| crystal | system | method | remark | indium-115 quadrupolar coupling C_Q [MHz] | η<sub>Q</sub> |
|---|---|---|---|---|---|
| a-InGaZnO<sub>4</sub> at a low density of 5.53 g/cm³ | In atom (neighbours O at 2.06, 2.14, 2.21 and 2.63 Å; H at 1.69 Å; nearest metal In at 3.17 Å; 1.69 Å from the defect) at an O vacancy holding two H (charge 0; as two H on metals; the missing O was bonded to 1 In, 1 Ga and 1 Zn; nearest metals Zn at 2.6 Å, In at 2.6 Å, Ga at 2.7 Å, Zn at 2.9 Å and Zn at 3.2 Å) | HSE06 on r2SCAN geometries | such values missed their lab check, which had only other elements; a learned potential made the glass | -620 | 0.21 |